| compound | functional | remark | result |
|---|---|---|---|
| amorphous Sb40As26Se34 | r2SCAN+rVV10 | a learned potential made the glass | density (d) 5.446 g cm⁻³; Young modulus 26.7 GPa; average CN 2.81; bond length averaged over all bonds 2.659 Å; energy of formation from the elements -0.0344 eV atom⁻¹ |
| amorphous 45.5SiO2·19.8Al2O3·34.7HfO2 | r2SCAN+rVV10 | a learned potential made the glass | density (d) 4.752 g cm⁻³; Young modulus 112 GPa; average cation coordination number 4.81; bond length averaged over all bonds 1.864 Å; energy of formation from the elements -3.23 eV atom⁻¹ |
| amorphous Si65P15Sr14Al6 oxide | r2SCAN+rVV10 | a learned potential made the glass | density (d) 2.731 g cm⁻³; Young modulus 62.4 GPa; average cation coordination number 4.43; bond length averaged over all bonds 1.835 Å; energy of formation from the elements -2.96 eV atom⁻¹ |
| amorphous 68.4HfO2·31.6Ta2O5 | r2SCAN+rVV10 | a learned potential made the glass | density (d) 8.724 g cm⁻³; Young modulus 132 GPa; average cation coordination number 6.18; bond length averaged over all bonds 2.053 Å; energy of formation from the elements -3.37 eV atom⁻¹ |
| amorphous Ga19Te5S76 | r2SCAN+rVV10 | a learned potential made the glass | density (d) 2.898 g cm⁻³; Young modulus 20.4 GPa; bond length averaged over all bonds 2.239 Å; energy of formation from the elements -0.231 eV atom⁻¹ |
| amorphous Hf0.87Al0.13O1.267N0.445 | r2SCAN+rVV10 | a learned potential made the glass | density (d) 9.318 g cm⁻³; Young modulus 171 GPa; average cation coordination number 6.02; bond length averaged over all bonds 2.099 Å; energy of formation from the elements -3.13 eV atom⁻¹ |
| amorphous Si65Al29Y6 oxynitride with 6% N | a learned potential | - | mass per unit volume 2.586 g cm⁻³; atomic density (N) 72.48 atoms/nm³; average cation coordination number 4.197 |
| amorphous 20.3In2O3·37.8ZnO·14.9Al2O3·27MgO | r2SCAN+rVV10 | a learned potential made the glass | density (d) 5.042 g cm⁻³; Young modulus 111 GPa; average cation coordination number 4.79; bond length averaged over all bonds 2.018 Å; energy of formation from the elements -2.24 eV atom⁻¹ |
| amorphous Si0.63Al0.37O0.761N0.703 | r2SCAN+rVV10 | a learned potential made the glass | density (d) 2.932 g cm⁻³; Young modulus 179 GPa; average cation coordination number 4.14; bond length averaged over all bonds 1.756 Å; energy of formation from the elements -2.06 eV atom⁻¹ |
| amorphous Al54La46 oxide | r2SCAN+rVV10 | a learned potential made the glass | density (d) 4.829 g cm⁻³; Young modulus 98.3 GPa; average cation coordination number 5.47; bond length averaged over all bonds 2.193 Å; energy of formation from the elements -3.49 eV atom⁻¹ |
| amorphous Al47Zr30Hf15Si8 oxide | r2SCAN+rVV10 | a learned potential made the glass | density (d) 5.027 g cm⁻³; Young modulus 143 GPa; average cation coordination number 5.44; bond length averaged over all bonds 1.971 Å; energy of formation from the elements -3.41 eV atom⁻¹ |
| amorphous Si49Te51 | r2SCAN+rVV10 | a learned potential made the glass | density (d) 4.076 g cm⁻³; Young modulus 26.8 GPa; average CN 2.99; bond length averaged over all bonds 2.484 Å; energy of formation from the elements 0.0512 eV atom⁻¹ |